Calculations on host Zn-O bond close to the interface of an amorphous HfO<sub>2</sub> film on amorphous In<sub>3</sub>GaZn<sub>2</sub>O<sub>8</sub> (0.4 Å into the amorphous HfO2 from interface 2, total charge 0, reaction: Zn-O + H2 → Zn-H + H-O) with r2SCAN+rVV10 (remark: one path at one site in one model; the bonds that change differ from those named; not checked against measurements) yield an E<sub>a</sub>,fwd of 0.85 eV, a reverse barrier of 0.79 eV and an E<sub>FS</sub> − E<sub>IS</sub> of 0.06 eV.

Calculations on an O vacancy near the interface of amorphous Al2O3 on amorphous InGaZn4O7 (0.7 Å into the amorphous Al2O3 from interface 1, total charge +1, reaction: H in the O vacancy → the vacancy + H on a nearby anion) with HISS (remark: one path at one site in one model; not checked against measurements) yield an E<sub>a</sub>,fwd of 2.03 eV.

Calculations on a near-interface Ga dangling bond with three As back-bonds at HfO<sub>2</sub>/GaAs(110) (1.0 Å into the GaAs from interface 2, the lower (110) face of GaAs against HfO2, total charge +1, reaction: Ga-H + H in a bond of the channel → bare Ga + H2) with HISS (remark: one path at one site in one model; the bonds that change differ from those named; not checked against measurements) yield an E<sub>a</sub>,fwd of 1.31 eV, a reverse barrier of 0.84 eV and an E<sub>FS</sub> − E<sub>IS</sub> of 0.47 eV.

Calculations on Ge dangling bond with two Ge and one O back bonds near the Ge(001)/GeO<sub>2</sub> interface (0.9 Å into the Ge from interface 1, total charge 0, reaction: Ge-H + H2O → Ge-OH + H2) with RPBE (remark: one path at one site in one model; an end point may not be fully relaxed; more than one step, with one saddle converged; the path dips below its start; not checked against measurements) yield an E<sub>a</sub>,fwd of 0.69 eV.

Calculations on non-defect O atom near the interface of a-InGaZnO<sub>4</sub> with an a-SiO<sub>2</sub> overlayer (6.3 Å into the amorphous InGaZnO4 from interface 2, total charge +1, reaction: O-H → H on another O, sought towards the channel's middle) with HSE06 (remark: one path at one site in one model; not checked against measurements) yield an E<sub>a</sub>,fwd of 0.10 eV, a reverse barrier of 0.05 eV and an E<sub>FS</sub> − E<sub>IS</sub> of 0.05 eV.

Calculations on nitrogen vacancy near the Al<sub>2</sub>O<sub>3</sub>/Al<sub>0.25</sub>Ga<sub>0.75</sub>N(0001) interface (1.5 Å into the Al0.25Ga0.75N from interface 1, the Ga face, (0001), of Al0.25Ga0.75N against Al2O3, total charge +2, reaction: H in the N vacancy → the vacancy + H on a nearby anion) with r2SCAN (remark: one path at one site in one model; not checked against measurements) yield an E<sub>a</sub>,fwd of 1.84 eV.

With HISS, we obtain for host In-O bond close to the interface of an amorphous Al<sub>2</sub>O<sub>3</sub> film on amorphous InGaZnO<sub>4</sub> (3.3 Å into the amorphous InGaZnO4 from interface 2, total charge 0, reaction: In-O + H2 → In-H + H-O) (remark: one path at one site in one model; may include a change elsewhere in the stack; not checked against measurements) an E<sub>a</sub>,fwd of 1.05 eV.

With r2SCAN, we obtain for oxygen vacancy (V_O) close to the interface between amorphous Al<sub>2</sub>O<sub>3</sub> and amorphous SiO<sub>2</sub> (2.6 Å into the amorphous Al2O3 from interface 1, total charge +1, reaction: H in the O vacancy → the vacancy + H on a nearby anion) (remark: one path at one site in one model; not checked against measurements) an E<sub>a</sub>,fwd of 3.56 eV.

With HSE06+D3(BJ), we obtain for an O vacancy near the interface between amorphous HfO<sub>2</sub> and monolayer WSe<sub>2</sub>, HfO<sub>2</sub> on top (2.0 Å into the amorphous HfO2 from interface 1, total charge 0, reaction: the O vacancy + H2 → 2 H on its cations) (remark: one path at one site in one model; the start was held apart, and is no minimum; the H2 is bound to the site; a doubtful saddle; no saddle lies above both ends; not checked against measurements) an E<sub>a</sub>,fwd of 0.00 eV.

With HSE06, we obtain for a Si dangling bond (backed by two N and one O) near the interface of Si4O5N2 on Si(001) (4.1 Å into the amorphous Si4O5N2 from interface 1, total charge 0, reaction: Si• + HCl → Si-Cl + H) (remark: one path at one site in one model; the released atom ends up bonded, not free; not checked against measurements) an E<sub>a</sub>,fwd of 0.04 eV.

With HSE06, we obtain for a Si dangling bond (backed by two Ge and one O) near the interface of HfO2/SiO2 on Si0.75Ge0.25(001) strained to Si (0.4 Å into the Si0.75Ge0.25 from interface 4, the lower (001) face of Si0.75Ge0.25 against SiO2, total charge 0, reaction: among the atoms of Si• + H2S, a step that breaks Hf-S and forms Si-S and Hf-H) (remark: one path at one site in one model; a more direct path may be much lower; not checked against measurements) an E<sub>a</sub>,fwd of 0.64 eV and a reverse barrier of 0.18 eV.

Calculations on an O vacancy near the a-Al<sub>2</sub>O<sub>3</sub>/c-In<sub>2</sub>O<sub>3</sub>(001) (bixbyite) interface (0.1 Å into the bixbyite In2O3 from interface 2, total charge +1, reaction: H in the O vacancy → the vacancy + H on a nearby anion) with HISS (remark: one path at one site in one model; may include a change elsewhere in the stack; not checked against measurements) yield an E<sub>a</sub>,fwd of 1.67 eV, a reverse barrier of 2.13 eV and an E<sub>FS</sub> − E<sub>IS</sub> of -0.46 eV.

Calculations on a regular O atom near the interface of amorphous HfO2 on amorphous InGaZn4O7 (5.5 Å into the amorphous HfO2 from interface 2, total charge +1, reaction: among the atoms of O-H, a step that breaks O-H, O-Hf, Hf-H and Hf-O and forms Ga-O, O-Hf, O-Hf, Hf-O, Hf-O, Hf-O and O-H) with r2SCAN (remark: one path at one site in one model; a more direct path may be much lower; not checked against measurements) yield an E<sub>a</sub>,fwd of 0.37 eV and a reverse barrier of 1.70 eV.

With r2SCAN, we obtain for an interface-adjacent O vacancy in the Al<sub>2</sub>O<sub>3</sub>/In<sub>0.5</sub>Ga<sub>0.5</sub>As(001) heterostructure with a cation-terminated In<sub>0.5</sub>Ga<sub>0.5</sub>As surface (0.1 Å into the In0.5Ga0.5As from interface 1, the upper cation-terminated (001) face of In0.5Ga0.5As against Al2O3, total charge 0, reaction: the O vacancy + H2 → 2 H on its cations) (remark: one path at one site in one model; an end point may not be fully relaxed; not checked against measurements) an E<sub>a</sub>,fwd of 1.98 eV.

Calculations on regular Si-Si bond near the SiO<sub>2</sub>/Si(001) interface (0.2 Å into the amorphous SiO2 from interface 2, total charge 0, reaction: Si-Si + NH3 → Si-NH2 + H-Si) with RPBE (remark: one path at one site in one model; the bonds that change differ from those named; not checked against measurements) yield an E<sub>a</sub>,fwd of 2.93 eV, a reverse barrier of 0.69 eV and an E<sub>FS</sub> − E<sub>IS</sub> of 2.24 eV.

Calculations on oxygen vacancy (V_O) close to the interface between amorphous Al<sub>2</sub>O<sub>3</sub> and amorphous In<sub>3</sub>GaZn<sub>2</sub>O<sub>8</sub> (0.4 Å into the amorphous Al2O3 from interface 2, total charge +2, reaction: H in the O vacancy + H on a nearby anion → the vacancy + H2) with HSE06 (remark: one path at one site in one model; not checked against measurements) yield an E<sub>a</sub>,fwd of 0.82 eV, a reverse barrier of 0.31 eV and an E<sub>FS</sub> − E<sub>IS</sub> of 0.51 eV.